Calculated properties

Within rev-vdW-DF2, an ordered monolayer of the phosphonic acid C6H7O3P (R-PO(OH)2 → RPO3* + H2, R = phenyl) on clean Au(111) (areal density 4.58 nm⁻², 2-molecule supercell) (remark: this kind of calculation missed its lab check; without the herringbone reconstruction) is found to have a monolayer thickness (from the uncoated surface's top atom to the molecules', not counting H) of 7.1 Å. Within rev-vdW-DF2, an ordered monolayer of the phosphonic acid C12H11O3P (R-PO(OH)2 → RPO3H* + ½ H2, R = biphenyl-4-yl) on clean Ir(111) (areal density 5.24 nm⁻², 2-molecule supercell) (remark: this kind of calculation missed its lab check) is found to have a monolayer thickness (from the uncoated surface's top atom to the molecules', not counting H) of 11.6 Å. Within rev-vdW-DF2, an ordered monolayer of the sulfonic acid C8H18O3S (R-SO3H → RSO3* + H*, R = octyl, H* on a surface anion) on bare ZnO(101̄0) in the wurtzite structure (areal density 3.98 nm⁻², 2-molecule supercell) (remark: this kind of calculation missed its lab check) is found to have a monolayer thickness (from the uncoated surface's top atom to the molecules', not counting H) of 10.4 Å. Within rev-vdW-DF2, an ordered monolayer of the carboxylic acid C19H38O2 (R-COOH → RCOO* + ½ H2, R = octadecyl) on bare WC(0001), ending in W (areal density 4.55 nm⁻², 1-molecule supercell) (remark: this kind of calculation missed its lab check; a carboxylate has bent over, and binds through its carbon too) is found to have a monolayer thickness (from the uncoated surface's top atom to the molecules', not counting H) of 20.1 Å. An ordered monolayer of the phosphonic acid C4H11O3P (R-PO(OH)2 → RPO3H* + H*, R = butyl, H* on a surface anion) on bare tetragonal SrTiO3(001), SrO-ended (areal density 3.3 nm⁻², 1-molecule supercell) was studied in rev-vdW-DF2 (remark: this kind of calculation missed its lab check; protons moved, so the layer isn't quite the equation's product), where its monolayer thickness (from the uncoated surface's top atom to the molecules', not counting H) equals 5.0 Å. Within rev-vdW-DF2, an ordered monolayer of the phosphonic acid C4H11O3P (R-PO(OH)2 → RPO3H* + H*, R = butyl, H* on a surface anion) on adsorbate-free GaN(101̄0) (areal density 2.43 nm⁻², 2-molecule supercell) (remark: this kind of calculation missed its lab check; protons moved, so the layer isn't quite the equation's product) is found to have a monolayer thickness (from the uncoated surface's top atom to the molecules', not counting H) of 4.6 Å. Within rev-vdW-DF2, an ordered monolayer of the carboxylic acid C13H26O2 (R-COOH → RCOO* + ½ H2, R = dodecyl) on bare CoSi2(111), ending in a Si-Co-Si trilayer (4.1 molecules per nm², 2 per cell) (remark: this kind of calculation missed its lab check) is found to have a monolayer thickness (from the uncoated surface's top atom to the molecules', not counting H) of 14.1 Å. Within rev-vdW-DF2, an ordered monolayer of the carboxylic acid C7H5F9O2 (R-COOH → RCOO* + ½ H2, R = 1H,1H,2H,2H-perfluorohexyl) on clean Al(111) (areal density 3.63 nm⁻², 1-molecule supercell) (remark: this kind of calculation missed its lab check) is found to have a monolayer thickness (from the uncoated surface's top atom to the molecules', not counting H) of 10.1 Å. An ordered monolayer of the amine C6H7N (R-NH2 → RNH2*, R = phenyl) on bare α-Al₂O₃(11̄02) slab (areal density 4.11 nm⁻², 2-molecule supercell) was studied in rev-vdW-DF2 (remark: this kind of calculation missed its lab check), where its monolayer thickness (from the uncoated surface's top atom to the molecules', not counting H) equals 4.9 Å. An ordered monolayer of the amine C4H11N (R-NH2 → RNH2*, R = butyl) on clean Ni(111) (areal density 3.85 nm⁻², 1-molecule supercell) was studied in rev-vdW-DF2 (remark: this kind of calculation missed its lab check), where its monolayer thickness (from the uncoated surface's top atom to the molecules', not counting H) equals 6.6 Å. An ordered monolayer of the phosphonic acid C18H39O3P (R-PO(OH)2 → RPO3H* + ½ H2, R = octadecyl) on unpassivated θ-TaN(0001), Ta-terminated (areal density 4.48 nm⁻², 1-molecule supercell) was studied in rev-vdW-DF2 (remark: this kind of calculation missed its lab check), where its monolayer thickness (from the uncoated surface's top atom to the molecules', not counting H) equals 20.8 Å. Within rev-vdW-DF2, an ordered monolayer of the alcohol C10H5F17O (R-OH → RO* + H*, R = 1H,1H,2H,2H-perfluorodecyl, H* on a surface anion) on bare β-Ga2O3(010) (1.46 molecules per nm², 1 per cell) (remark: this kind of calculation missed its lab check; includes a rearrangement of the surface) is found to have a monolayer thickness (from the uncoated surface's top atom to the molecules', not counting H) of 6.2 Å. An ordered monolayer of the amine C12H27N (R-NH2 → RNH2*, R = dodecyl) on clean Rh(111) (areal density 4.6 nm⁻², 2-molecule supercell) was studied in rev-vdW-DF2 (remark: this kind of calculation missed its lab check), where its monolayer thickness (from the uncoated surface's top atom to the molecules', not counting H) equals 14.6 Å. An ordered monolayer of the phosphonic acid C7H9O3P (R-PO(OH)2 → RPO3H* + ½ H2, R = benzyl) on bare NiAl(110) (3.46 molecules per nm², 2 per cell) was studied in rev-vdW-DF2 (remark: this kind of calculation missed its lab check), where its monolayer thickness (from the uncoated surface's top atom to the molecules', not counting H) equals 7.2 Å. Within rev-vdW-DF2, an ordered monolayer of the phosphonic acid C12H24F3O3P (R-PO(OH)2 → RPO3H* + H*, R = 12,12,12-trifluorododecyl, H* on a surface anion) on uncoated rutile-phase SnO₂(110) (areal density 4.66 nm⁻², 2-molecule supercell) (remark: this kind of calculation missed its lab check; sensitive to the slab's thickness; not every molecule is bonded to the surface) is found to have a monolayer thickness (from the uncoated surface's top atom to the molecules', not counting H) of 16.0 Å. Within rev-vdW-DF2, an ordered monolayer of the alkene C8H8 (Ge-H* + R-CH=CH2 → Ge-CH2CH2R*, R = phenyl) on Ge(111) surface whose outermost atoms are each bonded to one terminal H (areal density 3.61 nm⁻², 2-molecule supercell) (remark: this kind of calculation missed its lab check) is found to have a monolayer thickness (from the uncoated surface's top atom to the molecules', not counting H) of 6.9 Å. An ordered monolayer of the alkyne C6H10 (Si-H* + R-C≡CH → Si-CH=CHR*, R = butyl) on Si(110) surface whose outermost atoms are each bonded to one terminal H (areal density 4.79 nm⁻², 2-molecule supercell) was studied in rev-vdW-DF2 (remark: this kind of calculation missed its lab check), where its monolayer thickness (from the uncoated surface's top atom to the molecules', not counting H) equals 7.4 Å. An ordered monolayer of the amine C4H11N (R-NH2 → RNH2*, R = butyl) on bare MgO(100) (3.25 molecules per nm², 2 per cell) was studied in rev-vdW-DF2 (remark: this kind of calculation missed its lab check), where its monolayer thickness (from the uncoated surface's top atom to the molecules', not counting H) equals 4.3 Å. Within rev-vdW-DF2, an ordered monolayer of the carboxylic acid C7HF5O2 (R-COOH → RCOO* + H*, R = pentafluorophenyl, H* on a surface anion) on adsorbate-free AlN(101̄0) (areal density 4.32 nm⁻², 2-molecule supercell) (remark: this kind of calculation missed its lab check) is found to have a monolayer thickness (from the uncoated surface's top atom to the molecules', not counting H) of 7.8 Å. An ordered monolayer of the alcohol C8H18O (R-OH → RO* + ½ H2, R = octyl) on clean Ag(111) (areal density 3.97 nm⁻², 2-molecule supercell) was studied in rev-vdW-DF2 (remark: this kind of calculation missed its lab check), where its monolayer thickness (from the uncoated surface's top atom to the molecules', not counting H) equals 8.8 Å. An ordered monolayer of the carboxylic acid C19H38O2 (R-COOH → RCOO* + ½ H2, R = octadecyl) on bare Re(0001) (3.81 molecules per nm², 1 per cell) was studied in rev-vdW-DF2 (remark: this kind of calculation missed its lab check), where its monolayer thickness (from the uncoated surface's top atom to the molecules', not counting H) equals 18.3 Å. Within rev-vdW-DF2, an ordered monolayer of the phosphonic acid C11H26NO3P (R-PO(OH)2 → RPO3H* + H*, R = 11-aminoundecyl, H* on a surface anion) on bare anatase TiO2(101) (3.45 molecules per nm², 2 per cell) (remark: this kind of calculation missed its lab check) is found to have a monolayer thickness (from the uncoated surface's top atom to the molecules', not counting H) of 11.9 Å. Within rev-vdW-DF2, an ordered monolayer of the amine C4H11N (R-NH2 → RNH2*, R = butyl) on adsorbate-free RuAl(110) (areal density 3.99 nm⁻², 1-molecule supercell) (remark: this kind of calculation missed its lab check; r2SCAN+rVV10's magnetism here may be an artefact) is found to have a monolayer thickness (from the uncoated surface's top atom to the molecules', not counting H) of 5.4 Å. Within rev-vdW-DF2, an ordered monolayer of the amine C8H19N (R-NH2 → RNH2*, R = octyl) on bare Ti(0001) (4.49 molecules per nm², 1 per cell) (remark: this kind of calculation missed its lab check; r2SCAN+rVV10's magnetism here may be an artefact; without spin, though the layer may be magnetic) is found to have a monolayer thickness (from the uncoated surface's top atom to the molecules', not counting H) of 10.8 Å.